gaseous Cu(CO)3, name: tricarbonylcopper | ωB97M-V//ωB97X-D3(BJ) | energy of the optimised cation relative to the vertically ionised molecule -0.20 eV | energy of the relaxed anion relative to the anion at the neutral geometry -0.10 eV
gaseous MoCl3(OiPr), name: trichloro(isopropoxo)molybdenum | ωB97M-V//ωB97X-D3(BJ) | energy of the optimised cation relative to the vertically ionised molecule -0.41 eV | energy of the relaxed anion relative to the anion at the neutral geometry -0.98 eV
gaseous AlCl2(NH2), name: amidodichloroaluminium | ωB97M-V//ωB97X-D3(BJ) | energy of the optimised cation relative to the vertically ionised molecule -0.56 eV
gaseous PS, name: phosphorus monosulfide | ωB97M-V//ωB97X-D3(BJ) | energy of the optimised cation relative to the vertically ionised molecule -0.11 eV | energy of the relaxed anion relative to the anion at the neutral geometry -0.17 eV